Computed values

Calculations on the (10-10) surface of TiMnGaC (space group P63mc) (12.8 Å film) with r²SCAN yield a density of states within about 0.2 eV of the Fermi energy of 0.524 states/eV per atom, a spin polarization ratio near the Fermi energy of 26.70 % and a max. atomic spin moment ms of 3.333 μB.

Calculations on a (010)-oriented ordered Hf0.5Zr0.25Ti0.25N surface (space group C2/m, monoclinic) (7.9 Å film) with DFT-LDA yield a density of states within about 0.2 eV of the Fermi energy of 0.528 states/eV per atom.

Calculations on a (110)-oriented Ba4Mg5La surface (space group P4/mmm, tetragonal) (8.9 Å film) with HSE yield a density of states within about 0.2 eV of the Fermi energy of 1.014 states/eV per atom.

With GGA-PBEsol, we obtain for the (10-10) surface of CaZnGe (space group P-62m) (6.0 Å film) a density of states within about 0.2 eV of the Fermi energy of 0.783 states/eV per atom.

With DFT-LDA, we obtain for the (101) surface of Sc2Ge (space group P4/nmm) (10.6 Å film) a density of states within about 0.2 eV of the Fermi energy of 1.394 states/eV per atom.

With HISS, we obtain for a (0001)-oriented ZrZn3 surface (space group P6_3/mmc, hexagonal) (8.6 Å film) a density of states within about 0.2 eV of the Fermi energy of 0.306 states/eV per atom.

With r2SCAN+SOC, we obtain for Ti3Pt2PdZn2Al (space group Amm2) a density of states within about 0.2 eV of the Fermi energy of 0.590 states/eV per atom.

With DFT-LDA, we obtain for a (001) surface slab of NiAu2 (about 13 Å thick, with Ag for the outermost Au) a density of states within about 0.2 eV of the Fermi energy of 0.876 states/eV per atom, a spin polarization ratio near the Fermi energy of -26.01 % and a max. atomic spin moment ms of 0.187 μB.